Computed values

crystal	space group	system	method	remark	result
ordered Ga₀.₅Al₀.₅Sb	No. 115	Rh_{Al}, alloy with ordered site occupancies	r2SCAN+rVV10	the spin is unsure; a lower state may be missing	unpaired-spin count for q = +1 1; μ_Rh in the PAW sphere at defect charge state q = +1 0.37 μB
GaAl3P4	P-43m	C on Ga's site, an ordered alloy	r²SCAN	-	unpaired-spin count for q = +1 0.0; unpaired-spin count for q = 0 1; unpaired-spin count for q = -1 0.0; μ_C in the PAW sphere at defect charge state q = 0 0.12 μB
AlSb	-	K_{Al}	r2SCAN+rVV10	-	unpaired-spin count for q = 0 0.0; unpaired-spin count for q = -1 1; unpaired-spin count for q = -2 0.0
Mg3CdTe4	P-43m	P on Te's site, an ordered alloy	r2SCAN+rVV10	-	unpaired-spin count for q = +1 0.0; unpaired-spin count for q = 0 1; unpaired-spin count for q = -1 0.0
ordered Ga₀.₇₅Al₀.₂₅P	No. 215	Ba_{Al}, alloy with ordered site occupancies	r²SCAN	the spin is unsure	unpaired-spin count for q = 0 1; unpaired-spin count for q = -1 0.0; μ_Ba in the PAW sphere at defect charge state q = 0 0.04 μB
ordered Mg₀.₅Zn₀.₅O	No. 26	Fᵢ, alloy with ordered site occupancies	r²SCAN	a lower state may be missing	unpaired-spin count for q = 0 1; unpaired-spin count for q = -1 0.0
Aurivillius-phase SrBi₂Ta₂O₉	No. 36	Cu_{Bi}	r²SCAN	the spin is unsure	unpaired-spin count for q = +3 1; unpaired-spin count for q = 0 0.0; unpaired-spin count for q = -1 1; unpaired-spin count for q = -2 0.0; μ_Cu in the PAW sphere at defect charge state q = +3 0.00 μB; μ_Cu in the PAW sphere at defect charge state q = -1 0.63 μB
orthorhombic Sb₂Se₃	-	Rh_{Sb}, 4c Wyckoff site, 5 Se neighbors, mean distance 2.84 Å	r2SCAN+rVV10	the spin is unsure; a lower state may be missing	unpaired-spin count for q = +1 1